w-Al<sub>0.83</sub>Sc<sub>0.17</sub>N:Lu with Lu at 16.7% of cation sites, cell and ions relaxed to zero stress, single Al<sub>32</sub>Sc<sub>8</sub>Lu<sub>8</sub>N<sub>48</sub> SQS cell
functional: r2SCAN
stiffened longitudinal acoustic velocity along c: 7.49 km s⁻¹

amorphous In-Ga oxide (In:Ga = 3:1), In atom (bonded to 5 O; to 6 O without the defect; 2.77 Å from the defect) at an O vacancy (charge +2; the missing O was bonded to 3 In and 1 Ga; nearest metals In at 2.2 Å, Ga at 2.3 Å, In at 2.3 Å, In at 2.8 Å and Ga at 3.1 Å)
functional: LAK on r²SCAN geometries
remark: such values missed their lab check, which had only other elements; a learned potential made the glass
¹¹⁵In nuclear quadrupole coupling constant (C_Q): -212 MHz

Si-H scission by F⁻ (aq., Si(SiH<sub>3</sub>)F<sub>2</sub>-H cluster for Si), 3 added explicit waters, c(etchant) = 1 mol/L, along the associative path
functional: r²SCAN-D4/SMD//B3LYP-D4
remark: this method missed its lab check; the change with temperature is unreliable
log10(k<sub>Eyring</sub>/s⁻¹) per bond at 80 °C with 1 mol/L etchant: -0.2

Si at the Σ11 (332)[1-10] symmetric tilt grain boundary in bcc Mo, one solute atom per 0.93 nm²
functional: RPBE
remark: only its sign in r2SCAN was checked against measurements
Rice-Wang strengthening energy per solute atom (positive = strengthening, negative = embrittling), solute in its most stable site on either fracture surface: -0.68 eV